Calculated properties

Crystal; Space group; Case; Method; Remark; Result
Mo (molybdenum); Im-3m; free-standing (100) nanofilm (thickness 0.16 nm), thickness 1 ML, temperature 300 K, current direction [001]; RPBE on rescaled r2SCAN geometries; "not checked against measurements; the relaxation wasn't fully converged"; "G_ball/W (ΔEF = -0.2 eV) 4.17 G₀/nm; G_ball/W (ΔEF = -0.1 eV) 3.72 G₀/nm; G_ball/W (ΔEF = +0.1 eV) 3.49 G₀/nm; G_ball/W (ΔEF = +0.2 eV) 4.09 G₀/nm"
Cu (copper); Fm-3m; [1-12]-oriented step edge on the (110) face, unreconstructed monatomic step, vicinal (7 5 -1) surface, terrace width 6.2 Å, Cu atom with coordination number 10 (cutoff 3.03 Å); PBEsol; -; "displacement Δz from the ideal bulk site along the outward normal of the vicinal surface 0.03 angstrom; mean bond strain with respect to the bulk crystal -0.5 %; occupied d-band center relative to the Fermi level -2.71 eV"
reaction CH3C(CH3)N* + O* → CH3C(CH2)N* + OH* on the Co(0001) surface; -; -; rev-vdW-DF2; this method missed its lab check; activation energy relative to the separately adsorbed reactants 1.01 eV
amorphous SiO2 with 4.1 F per nm²; -; "Cl atom (bonded to Hf; one of 4 alike) of intact adsorbed HfCl4, coverage 0.69 per nm²"; PBEsol ΔSCF on r2SCAN+rVV10 geometries; "its lab check passed, but had no case like this; one small patch, and a learned potential made the glass; the surface is metastable, as it has a lower form"; binding energy Eb of the chlorine 2p3/2 level with respect to the vacuum level of the surface without adsorbates (calibrated to one measured line) 205.36 eV
oxygen vacancy near the a-HfO2/a-SiO2 interface; -; 5.4 Å into the amorphous SiO2 from interface 1, total charge 0, reaction: Si-Si + H2 → Si-H + H-Si; HSE06; "one path at one site in one model; the products have a lower arrangement; not checked against measurements"; "reverse energy barrier 1.80 eV; reaction energy, ΔE 1.59 eV"
Ni2Si (dinickel silicide); Pnma; freestanding NW (wire axis ∥ [010], D = 0.47 nm), 6 atoms/cell, cell formula Ni4Si2, 300 K, I ∥ wire axis; r²SCAN; not checked against measurements; "ballistic conductance 4.00 G₀; ballistic conductance per unit cross-sectional area 1.79 ×10¹⁵ S/m²; ballistic conductance per area normalized to the bulk value 2.75; bulk-normalized conductivity (CRTA, same τ as bulk) 4.08"
niobium at the coincidence-lattice interface of molybdenum (110) with the nitrogen-terminated (111) face of TiN; -; 1 solute per 0.98 nm², 14:13 surface unit cell match, twist angle 0.8°, TiN strain 0.2% and -2.7%; r²SCAN; "not checked against measurements; an idealized interface, with no sites tried inside the TiN; the fracture surfaces are metastable"; E_seg^FS, solute from a bulk substitutional site in Mo to the TiN fracture surface (negative = binding) -2.25 eV
the gas-phase ion-pair formation e⁻ + NiCl2(py) → NiCl2⁻ + pyridine⁺ + e⁻; -; py: pyridine; PBE0-D3(BJ)//ωB97X-D3(BJ); not checked against measurements; thermochemical threshold at 0 K 7.51 eV
gaseous CH2OH; -; name: hydroxymethyl radical; r2SCAN-D4//ωB97X-D3(BJ); -; AIE 7.74 eV
non-crystalline In–Ga–Zn oxide with [In]:[Ga]:[Zn] = 1:4:1; -; O atom (bonded to 2 In, 1 Ga and 1 Zn at 2.03 to 2.21 Å), sample 2, generated by quenching, no defect introduced; r2SCAN with semicore states; "such values missed their lab check; a learned potential made the glass"; ¹⁷O quadrupole coupling C_Q (eQV_zz/h) -3.51 MHz
wurtzite Al0.67Sc0.33N with Ti on 4.17% of the cation sites and C on 4.17% of the anion sites; -; stress-free, one quasi-random Al30Sc16Ti2C2N46 cell; PBEsol; not checked against measurements; "a-axis lattice parameter 3.292 angstrom; c-axis lattice constant 4.934 angstrom"
gas-phase CH4 activation by Ru(dmbd)(CO)2 to form the oxidative addition product RuH(dmbd)(CH3)(CO)2; -; dmbd: 2,3-dimethylbutadiene; PBE0-D3(BJ)//ωB97X-D3(BJ); the same calculation in ωB97M-V missed its lab check on activation energies; ΔHTS (298 K, singlet, step 1 of 2, vs. separated reactants) 38.9 kJ/mol